Simulation summary

## CuZrO3 (P21/c)
r2SCAN+U+rVV10 results
volume: 11 Å³/atom

## YCuO2 (P63/mmc, no. 194), face: (1 0 12)
a learned potential, on slabs that it relaxed and DFT didn't results
mean surface energy of the equilibrium shape, from slabs that a learned potential relaxed and DFT didn't: 1.15 J/m²
share of the equilibrium shape on its main form of face, from slabs that a learned potential relaxed and DFT didn't: 67 %
flatness of the equilibrium shape, from slabs that a learned potential relaxed and DFT didn't: 1
elongation of the equilibrium shape, from slabs that a learned potential relaxed and DFT didn't: 1.64
sphericity of the equilibrium shape, from slabs that a learned potential relaxed and DFT didn't: 0.87
share of the equilibrium shape on {1 0 12}, from slabs that a learned potential relaxed and DFT didn't: 0.00 %

## Mg8Cd7Sn16GeP32 (P1, no. 1)
HSEsol results
energy of formation: -0.2 eV/atom

## Mg3Zn5Pt4O16(100) surface (P2/m, no. 10)
r²SCAN results
surface energy: 1.6 J/m2

## Au2Zr5N4 (P63/mmc, no. 194)
r²SCAN results
density: 9.60 g/cm³
cohesive energy: 6.44 eV/atom
states at Fermi level: 0.386 per eV per atom

## ordered CaSe0.5S0.5 (R-3m, no. 166)
r2SCAN+rVV10 results
shear modulus: 41 GPa
Young's modulus: 99 GPa

## ordered Ba0.5Sr0.5Si2 (Pnma, no. 62)
r2SCAN+rVV10 results
bulk modulus: 40 GPa

## sulvanite-type Cu3TaTe4
HSE06 results
calculated least direct gap: 2.28 eV
calculated band gap with spin-orbit coupling: 1.66 eV